Crystal  Symmetry  System  Functional  Nearest-neighbor distance of He at the dislocation core [Å]  net charge of He at the dislocation core from Löwdin population analysis [e]  Core-centre distance of the minimum-energy site [Å]  Excess Voronoi volume of its most stable site in the clean dislocation core [%]
Nb  Im-3m  interstitial He at the 1/2⟨111⟩ screw dislocation, Burgers vector 1/2⟨111⟩, line along ⟨111⟩, one defect per 8.5 Å of line  PBEsol  1.98  0.24  7.2  1.0